Computed values

[PBEsol] Sc2Cu2Si3 (scandium copper silicide) (P21/m), neutral Si monovacancy (6-fold site), 28-atom host supercell: mean density of states in a window of roughly ±0.4 eV centred on EF = 0.348 states/eV per atom
[r²SCAN+SOC] Ag5Pb2O6 (silver lead oxide) (P-31m): mean density of states in a window of roughly ±0.4 eV centred on EF = 0.101 states/eV per atom
[r²SCAN+rVV10] intermetallic CsKIn2Pb2 (P4mm), neutral Cs interstitial, 24-atom host supercell (remark: doubtful): mean density of states in a window of roughly ±0.4 eV centred on EF = 0.195 states/eV per atom
[HSE06] Y6BS5 (C2/m), neutral S interstitial, 36-atom host supercell: mean density of states in a window of roughly ±0.4 eV centred on EF = 0.280 states/eV per atom
[PBEsol] Y3ZnGa3Ge2 (yttrium zinc gallium germanide) (P31m), neutral Ge monovacancy, 27-atom host supercell: mean density of states in a window of roughly ±0.4 eV centred on EF = 0.442 states/eV per atom
[r²SCAN+SOC] intermetallic SrAgIn (P31m), Pd atom occupying an Ag lattice site (next to 3 In and 6 Sr), site fraction 1/9: mean density of states in a window of roughly ±0.4 eV centred on EF = 0.543 states/eV per atom
[LDA] Fe5Si3 (P63/mcm), Pt substituting for Fe (15-fold site), 1 in 20: mean density of states in a window of roughly ±0.4 eV centred on EF = 0.970 states/eV per atom, spin polarisation in the vicinity of the Fermi level = -32.22 %, M_tot per cell = 26.94 μB, maximum site-projected spin moment = 1.712 μB
[PBEsol+SOC] spinel Mg2VO4: mean density of states in a window of roughly ±0.4 eV centred on EF = 0.370 states/eV per atom, maximum site-projected spin moment = 0.956 μB, largest orbital moment magnitude on any atom = 0.024 μB
[r2SCAN] SrPdP (strontium palladium phosphide) (P-6m2), neutral Pd interstitial, 24-atom host supercell (remark: doubtful): mean density of states in a window of roughly ±0.4 eV centred on EF = 0.391 states/eV per atom
[r²SCAN+SOC] Ti3TaRu2 (P4/mmm), neutral Ti vacancy (8-fold site), 24-atom cell: mean density of states in a window of roughly ±0.4 eV centred on EF = 0.739 states/eV per atom
[r2SCAN] Ir3Si (iridium silicide) (I4/mcm), Bi atom occupying a Si lattice site, site fraction 1/8: mean density of states in a window of roughly ±0.4 eV centred on EF = 0.527 states/eV per atom
[HSE12s] intermetallic MoRh3Al2 (P4/mmm): mean density of states in a window of roughly ±0.4 eV centred on EF = 0.256 states/eV per atom
[LDA] intermetallic Pd9AuSn2 (P4/mmm), neutral antisite Sn on the Pd sublattice (site 1 of 4), 24-atom host supercell: mean density of states in a window of roughly ±0.4 eV centred on EF = 0.592 states/eV per atom
[r2SCAN] Ta2NbB6 (P-31m): mean density of states in a window of roughly ±0.4 eV centred on EF = 0.308 states/eV per atom
[LDA] Ta4Se3S5 (Cm): mean density of states in a window of roughly ±0.4 eV centred on EF = 0.470 states/eV per atom
[PBEsol] Cu3Au-type Pt3In, Bi atom occupying a Pt lattice site, 8.33% Bi substitution: mean density of states in a window of roughly ±0.4 eV centred on EF = 0.372 states/eV per atom
[AM05] NiAgIn4 (P4/mmm), neutral In vacancy, 24-atom cell: mean density of states in a window of roughly ±0.4 eV centred on EF = 0.434 states/eV per atom
[mBEEF] HfZrSeTe3 (Cm), I atom occupying a Te lattice site (site 2 of 3), site fraction 1/18: mean density of states in a window of roughly ±0.4 eV centred on EF = 0.263 states/eV per atom
[r2SCAN] La6RuNi4Al3Sn (P-6m2), neutral antisite Ru on the Ni sublattice (12-fold site), 30-atom host supercell (remark: doubtful: the average over energy may be far from the value at the Fermi level itself, and can even change the other way): mean density of states in a window of roughly ±0.4 eV centred on EF = 0.837 states/eV per atom
[HSE06] intermetallic Pt2Zn3Sn2 (P63/mmc), neutral antisite Pt on the Zn sublattice (9-fold site), 42-atom host supercell: mean density of states in a window of roughly ±0.4 eV centred on EF = 0.240 states/eV per atom
[HISS] AgCuPS4 (I-4): mean density of states in a window of roughly ±0.4 eV centred on EF = 0.471 states/eV per atom
[PBEsol] Ta2W3Mo3 (Pmm2), Ti substituting for Mo (next to 4 Mo, 2 Ta and 2 W), 1 in 12: mean density of states in a window of roughly ±0.4 eV centred on EF = 0.511 states/eV per atom
[LDA] YZnRhGe2 (yttrium zinc rhodium germanide) (I-4m2), neutral Rh monovacancy, 25-atom host supercell: mean density of states in a window of roughly ±0.4 eV centred on EF = 0.398 states/eV per atom
[optB88-vdW] intermetallic Sr3Ca5 (Cmmm), La atom occupying a Ca lattice site (site 2 of 3), site fraction 1/20: mean density of states in a window of roughly ±0.4 eV centred on EF = 1.369 states/eV per atom